Simulation summary

SnGeSi2 (space group Pna21), (100) surface by DFT (r2SCAN) => γ_surf 1.00 J m-2
(010)-oriented orthorhombic Br₅Cu₂In₆O₅ surface (space group Cmcm) by DFT (r2SCAN) => γ_surf 0.03 J m-2
Ti5HgB8 (space group P-6m2), (0001) surface by DFT (r2SCAN) => γ_surf 1.82 J m-2
Y2Zn17 (space group R-3m), (10-11) surface by DFT (r2SCAN) => γ_surf 1.27 J m-2
(310)-oriented cubic O₁₂PbRe₄ surface (space group Im3̄m) by DFT (r2SCAN) => γ_surf 0.97 J m-2
(310)-oriented orthorhombic HfO₆Sn₂ surface (space group Pnnm) by DFT (r2SCAN) => γ_surf 1.27 J m-2
Hf2ReB2 (space group P4/mbm), (211) surface by DFT (r2SCAN) => γ_surf 3.22 J m-2
(001)-oriented tetragonal La₂Mg₂Y surface (space group I4/mmm) by DFT (PBEsol) => γ_surf 0.89 J m-2
(113)-oriented orthorhombic GaIrZn surface (space group Fdd2) by DFT (r2SCAN) => γ_surf 1.48 J m-2
Tl3AsSe3 (space group P213), (221) surface by r2SCAN+rVV10 => γ_surf 0.36 J m-2
(110)-oriented tetragonal Al₃Ir₂ surface (space group I4/mmm) by DFT (r2SCAN) => γ_surf 1.05 J m-2
(022̄1)-oriented rhombohedral ordered Hf₀.₅Zr₂.₅N₄ surface (space group R3̄m) by DFT (r2SCAN) => γ_surf 1.85 J m-2
(001)-oriented orthorhombic Cs₂Te₃ surface (space group Cmc2₁) by r2SCAN+rVV10 => γ_surf 0.23 J m-2
(100)-oriented monoclinic CaO₆V₂ surface (space group C2/m) by DFT (r2SCAN) => γ_surf 0.48 J m-2
(011̄2)-oriented rhombohedral Ca₂MgTe₃ surface (space group R3̄m) by r2SCAN+rVV10 => γ_surf 0.57 J m-2
(101̄0)-oriented hexagonal HfSe₃Sr surface (space group P6₃/mmc) by r2SCAN+rVV10 => γ_surf 0.25 J m-2